According to rev-vdW-DF2 with spin-orbit coupling, a 5-layer stack of WS2 in AbA CaC AbA BcB CaC stacking (stacking order: bottom → top, anions: uppercase) (remark: not checked against measurements) has a mean on-site electrostatic potential of layer 2 with respect to that of layer 1 (layers labeled from the bottom) of 68.0 mV, a mean on-site electrostatic potential of layer 3 with respect to that of layer 2 (layers labeled from the bottom) of -60.1 mV, a mean on-site electrostatic potential of layer 4 with respect to that of layer 3 (layers labeled from the bottom) of -60.8 mV and a mean on-site electrostatic potential of layer 5 with respect to that of layer 4 (layers labeled from the bottom) of -68.5 mV.